DFT results

With r²SCAN, we obtain for Cs2NaInI4 [P2/m] (+1% biaxial strain in the (001) plane) a maximum first-shell In–neighbour separation r$_{max}$ of 3.529 Å and a strain along the (001) plane normal of -1.181 %. With LDA+U, we obtain for rhombohedral CaMnF$_{6}$ [#166] (in the SrMnF$_{6}$ lattice) a theoretical E$_{gap}$ of 3.13 eV. With GGA-PBEsol, we obtain for tetragonal SrYZn [#129] a density of states within about 0.2 eV of the Fermi energy of 1.231 states/eV per atom, a G$_{VRH}$ of 14.40 GPa, a Young's modulus (Voigt–Reuss–Hill average) of 37.37 GPa, an elastic stiffness coefficient c$_{11}$ of 49.35 GPa, an elastic stiffness coefficient c$_{12}$ of 18.51 GPa and an elastic stiffness coefficient c$_{13}$ of 22.98 GPa. Calculations on tetragonal La$_{3}$MgN [#123] with WC yield a density of states within about 0.2 eV of the Fermi energy of 0.897 states/eV per atom.